According to HSE06 on r2SCAN geometries, an O atom (bonded to 3 In and 1 Ga; 2.53 Å from the defect) at an O vacancy holding one H (charge -1; as H on metal; the missing O was bonded to 2 In and 2 Ga; nearest metals Ga at 1.6 Å, In at 2.1 Å, Ga at 2.2 Å, In at 2.8 Å and Zn at 3.4 Å) in amorphous In-Ga-Zn oxide (In:Ga:Zn = 3:2:1) (remark: such values missed their lab check; a learned potential made the glass; it may ionize in a larger cell; metals trap two of the electrons, and in HSE06 such forms are almost never as stable as charge +1) has a ¹⁷O quadrupole coupling C_Q (eQV_zz/h) of 2.55 MHz.
At the HSE06 on r2SCAN geometries level, an O atom (bonded to 3 In and 1 Zn; 3.89 Å from the defect) at an O vacancy (charge +2; the missing O was bonded to 1 In, 1 Ga and 1 Zn; nearest metals Ga at 1.9 Å, Zn at 2.0 Å, In at 2.6 Å, Ga at 3.3 Å and Ga at 3.3 Å) in amorphous In-Ga-Zn oxide (In:Ga:Zn = 2:1:2) (remark: such values missed their lab check; a learned potential made the glass; includes a lasting rearrangement of the glass; the sign means little, as η is near 1) shows a ¹⁷O quadrupole coupling C_Q (eQV_zz/h) of 3.24 MHz.
At the LAK on r2SCAN geometries level, an O atom (bonded to 2 In and 2 Zn at 1.97 to 2.27 Å) in amorphous indium gallium zinc oxide with an atomic ratio of In:Ga:Zn = 1:1:4 (defect-free, quenched sample 6) (remark: such values missed their lab check; a learned potential made the glass) shows a ¹⁷O quadrupole coupling C_Q (eQV_zz/h) of -2.10 MHz.
At the HSE06 on r2SCAN geometries level, an O atom (bonded to 3 In and 1 Zn; 3.35 Å from the defect) at an O vacancy (charge +2; the missing O was bonded to 2 In and 2 Zn; nearest metals In at 2.1 Å, Zn at 2.4 Å, In at 2.5 Å, Zn at 2.7 Å and Zn at 2.9 Å) in amorphous indium gallium zinc oxide with an atomic ratio of In:Ga:Zn = 5:1:3 (remark: such values missed their lab check; a learned potential made the glass; includes a lasting rearrangement of the glass) shows a ¹⁷O quadrupole coupling C_Q (eQV_zz/h) of -1.97 MHz.
According to HSE06 on r2SCAN geometries, an O atom (bonded to 3 In; 3.84 Å from the defect) at interstitial H (charge -1; as a hydroxyl; nearest metals In at 2.4 Å, Ga at 2.5 Å, In at 2.8 Å, In at 2.8 Å and In at 3.2 Å) in amorphous indium gallium zinc oxide with an atomic ratio of In:Ga:Zn = 2:1:1 (remark: such values missed their lab check; a learned potential made the glass; it may ionize in a larger cell; metals trap two of the electrons, and in HSE06 such forms are almost never as stable as charge +1; includes a lasting rearrangement of the glass) has a ¹⁷O quadrupole coupling C_Q (eQV_zz/h) of 3.95 MHz.
At the DFT-r2SCAN level, an O atom (bonded to 1 In and 2 Ga; 2.88 Å from the defect) at an O vacancy (charge 0; the missing O was bonded to 1 In and 2 Ga; nearest metals Ga at 1.4 Å, In at 1.7 Å, Ga at 2.6 Å, Ga at 3.5 Å and Ga at 3.5 Å) in non-crystalline In-Ga oxide of metal composition In:Ga = 1:5 (remark: such values missed their lab check; a learned potential made the glass; includes a lasting rearrangement of the glass) shows a ¹⁷O quadrupole coupling C_Q (eQV_zz/h) of 5.25 MHz and a quadrupole asymmetry parameter η of 0.54.
According to LAK on r2SCAN geometries, an O atom (bonded to 2 In and 1 Ga at 1.87 to 2.24 Å) in non-crystalline In-Ga oxide of metal composition In:Ga = 3:1 (defect-free, quenched sample 6) (remark: such values missed their lab check; a learned potential made the glass) has a ¹⁷O quadrupole coupling C_Q (eQV_zz/h) of 3.78 MHz.
At the LAK on r2SCAN geometries level, an O atom (bonded to 3 In; 3.41 Å from the defect) at an O vacancy (charge +2; the missing O was bonded to 3 In and 1 Ga; nearest metals In at 2.1 Å, Ga at 2.2 Å, In at 2.3 Å, In at 2.6 Å and Ga at 3.4 Å) in non-crystalline In-Ga oxide of metal composition In:Ga = 1:1 (remark: such values missed their lab check; a learned potential made the glass) shows a ¹⁷O quadrupole coupling C_Q (eQV_zz/h) of 4.91 MHz.
At the DFT-r2SCAN level, an O atom (bonded to 2 Ga and 1 Zn; 3.72 Å from the defect) at interstitial H (charge +1; as a hydroxyl; nearest metals Ga at 2.4 Å, Zn at 2.6 Å, Ga at 2.7 Å, Zn at 2.9 Å and Ga at 3.1 Å) in non-crystalline Ga-Zn oxide of metal composition Ga:Zn = 1:1 (remark: such values missed their lab check; a learned potential made the glass) shows a ¹⁷O quadrupole coupling C_Q (eQV_zz/h) of 5.01 MHz and a quadrupole asymmetry parameter η of 0.50.
According to HSE06 on r2SCAN geometries, an O atom (bonded to 2 In and 2 Zn; 3.62 Å from the defect) at interstitial H (charge +1; as a hydroxyl; nearest metals In at 2.6 Å, Zn at 2.6 Å, In at 2.7 Å, In at 2.7 Å and In at 3.0 Å) in amorphous In-Zn oxide (In:Zn = 2:1) (remark: such values missed their lab check; a learned potential made the glass; includes a lasting rearrangement of the glass) has a ¹⁷O quadrupole coupling C_Q (eQV_zz/h) of -3.50 MHz.
At the LAK on r2SCAN geometries level, an O atom (bonded to 3 Ga; 3.59 Å from the defect) at interstitial H (charge +1; as a hydroxyl; nearest metals Ga at 2.3 Å, Ga at 2.3 Å, Ga at 2.5 Å, Ga at 3.3 Å and Ga at 3.3 Å) in non-crystalline Ga-Zn oxide of metal composition Ga:Zn = 5:1 (remark: such values missed their lab check; a learned potential made the glass) shows a ¹⁷O quadrupole coupling C_Q (eQV_zz/h) of 5.00 MHz.
At the DFT-r2SCAN level, an O atom (bonded to 2 In and 2 Zn; 3.42 Å from the defect) at an O vacancy holding one H (charge -1; as H on metal; the missing O was bonded to 1 In, 1 Ga and 2 Zn; nearest metals Ga at 2.0 Å, Zn at 2.1 Å, Zn at 2.1 Å, In at 2.5 Å and Ga at 3.3 Å) in amorphous indium gallium zinc oxide with an atomic ratio of In:Ga:Zn = 3:1:2 (remark: such values missed their lab check; a learned potential made the glass; it may ionize in a larger cell; metals trap two of the electrons, and in HSE06 such forms are almost never as stable as charge +1; the sign means little, as η is near 1) shows a ¹⁷O quadrupole coupling C_Q (eQV_zz/h) of -1.55 MHz and a quadrupole asymmetry parameter η of 0.98.